{"compound": "niobium titanium molybdenum carbide (Nb2TiMoC4)", "space_group": "I-4m2", "system": "(100) slab, 8.8 Å slab", "method": "r2SCAN", "surface energy γ [J/m^2]": 1.47}
{"compound": "Y6Ga2Se9S3", "space_group": "P1", "method": "PBEsol", "mixing energy relative to Y3GaS6 and Y3GaSe6 in the Cmc21 structure [meV per atom]": 1.182}
{"compound": "Al6BAs7", "space_group": "R3m", "method": "PBEsol", "calculated largest energy gap near the Fermi level [eV]": 0.340, "calculated occupied-unoccupied gap [eV]": 0.340}
{"compound": "intermetallic YPd6Cu6", "space_group": "C2/m", "system": "neutral palladium-on-copper antisite (site 2 of 2), supercell size: 26 atoms, reference: pure elements", "method": "HSE06", "remark": "doubtful: it includes the strain energy of another functional's geometry", "formation energy E_f [eV]": 0.07}
{"compound": "intermetallic ZrPdAg(11-20)", "space_group": "P6_3/mmc", "system": "9.4 Å slab", "method": "r²SCAN+SOC", "calculated band gap [eV]": 0.00}
{"compound": "tantalum palladium sulfide (Ta2PdS6)", "space_group": "C2/m", "method": "r²SCAN+rVV10", "near-Fermi-level density of states (DOS, window half-width ≈ 0.4 eV) [states/eV per atom]": 0.098}
{"compound": "lanthanum hafnium oxide (La2HfO5)", "space_group": "Cmcm", "system": "yttrium dopant on a lanthanum site, on 1 of 8 sublattice sites", "method": "r2SCAN", "substitution energy E_sub [eV]": -0.37}
{"compound": "Cs2PtH4", "space_group": "P42/mnm", "system": "(100) surface, 6.1 Å film", "method": "HSE12s", "VBM depth below vacuum [eV]": 4.87}
{"compound": "Fe4PtNi3", "space_group": "R3m", "method": "PET-OMat-S (machine-learned potential)", "B_0 [GPa]": 195}
{"compound": "Cd7ZnSe5Te3", "space_group": "P3m1", "system": "neutral missing cadmium atom (site 6 of 7), supercell size: 48 atoms, reference: pure elements", "method": "PBEsol", "formation energy E_f [eV]": 2.12}
{"compound": "NaPS3", "space_group": "P21/m", "system": "As substituting for S (site 3 of 5), 1 in 24", "method": "HSE06", "unit cell dimension a [Å]": 6.895, "lattice constant b [Å]": 8.174, "lattice parameter c [Å]": 9.114, "mean distance between the dopant and the closest atom [Å]": 2.191, "ΔV/V (per-atom volumes) [%]": 1.566}
{"compound": "Sn3S4Se2", "system": "phosphorus dopant on a selenium site in a sheet, 16.7% P doping", "method": "PBEsol", "remark": "doubtful", "electron work function [eV]": 6.09}
{"compound": "C14 TiCr2(10-10)", "space_group": "P6_3/mmc", "system": "12.5 Å slab", "method": "r2SCAN", "electron work function [eV]": 3.97}
{"compound": "MgIn2", "space_group": "P-62m", "system": "(10-10) surface, 19.4 Å film", "method": "SG4", "electron work function [eV]": 3.64}
{"compound": "titanium antimonide (Ti3Sb)", "space_group": "I4/mcm", "system": "(101) slab, 9.3 Å slab", "method": "r2SCAN", "surface energy γ [J/m^2]": 1.55}
{"compound": "TaNb4Mo5", "space_group": "P4/mmm", "system": "(110) surface, 6.8 Å film", "method": "r²SCAN+SOC", "electron work function [eV]": 4.63}
{"compound": "zirconium gold germanide (Zr2AuGe2)", "space_group": "P4/mbm", "system": "hafnium dopant on a zirconium site, on 1 of 12 sublattice sites", "method": "r²SCAN+SOC", "near-Fermi-level density of states (DOS, window half-width ≈ 0.4 eV) [states/eV per atom]": 0.389}
{"compound": "intermetallic WRu2Ga(110)", "space_group": "P4/mmm", "system": "8.4 Å slab", "method": "r²SCAN+SOC", "electron work function [eV]": 4.86}
{"compound": "MgAgAs-type TiPtGe", "system": "lutetium dopant on a platinum site, on 1 of 8 sublattice sites", "method": "PBEsol", "net spin magnetisation per cell [μ_B]": 3, "maximum atom-resolved spin moment [μ_B]": 1.080}
{"compound": "Ta4Co3", "space_group": "P6/mmm", "system": "neutral B interstitial, 28-atom cell, Co-rich", "method": "HSE06", "remark": "doubtful: it includes the strain energy of another functional's geometry", "formation energy E_f [eV]": -0.18}
{"compound": "MgLaNO", "space_group": "Pca2_1", "system": "antimony dopant on a magnesium site, on 1 of 8 sublattice sites", "method": "r2SCAN", "net spin magnetisation per cell [μ_B]": 1, "maximum atom-resolved spin moment [μ_B]": 0.068}
{"compound": "intermetallic PdAg4Sn", "space_group": "C2/m", "method": "mBEEF", "remark": "doubtful: it includes the strain energy of another functional's geometry", "formation energy from the elements [eV/atom]": -0.11}
{"compound": "intermetallic Ta4WMn5", "space_group": "P4/mmm", "method": "PET-OMat-S (machine-learned potential)", "atomic volume [Å^3/atom]": 14.2}
{"compound": "zinc mercury vanadium oxide (Zn3HgV4O14)", "space_group": "C2", "method": "r2SCAN", "effective mass of electrons [m_0]": 1.87}
{"compound": "lithium niobium iron oxide (Li4NbFe3O12)", "space_group": "P2", "system": "neutral lithium-on-iron antisite (site 3 of 3), supercell size: 40 atoms, reference: pure elements", "method": "PBEsol", "remark": "not the ground state", "formation energy E_f [eV]": 4.55}
{"compound": "BeAg2SiSe4", "space_group": "I-4", "method": "DD-RSH-CAM", "calculated band gap [eV]": 2.65}
{"compound": "MgCdSSe", "space_group": "P3m1", "system": "As substituting for S (site 3 of 3), 1 in 9", "method": "PBEsol", "net spin magnetisation per cell [μ_B]": 1, "maximum atom-resolved spin moment [μ_B]": 0.323}
{"compound": "Cd2SnSiP4", "space_group": "I-4", "system": "(100) surface, 8.6 Å film", "method": "HSE06", "surface energy γ [J/m^2]": 0.87}
{"compound": "intermetallic La5Ag4Cu", "space_group": "P4/mmm", "method": "PET-MAD-S 1.6 (machine-learned potential)", "remark": "without LO-TO splitting", "top zone-centre optical mode [cm⁻¹]": 110}
{"compound": "FePdP", "space_group": "P4/nmm", "system": "(100) surface, 5.4 Å film", "method": "r2SCAN", "average nearest-neighbor distance ⟨d_NN⟩ [Å]": 2.279, "film thickness measured between the outermost atomic centers [Å]": 4.048, "minimum distance between any two atoms [Å]": 2.230}
{"compound": "intermetallic IrNi5", "space_group": "P-62m", "system": "neutral missing iridium atom, 36-site supercell", "method": "PBEsol+DMFT", "largest screened d-shell local moment in the paramagnetic phase [μ_B]": 0.408, "maximum equal-time d-shell moment [μ_B]": 1.061}
{"compound": "titanium germanide (Ti5Ge)", "space_group": "Cmmm", "method": "PET-MAD-S 1.6 (machine-learned potential)", "formation energy from the elements [eV/atom]": -0.30}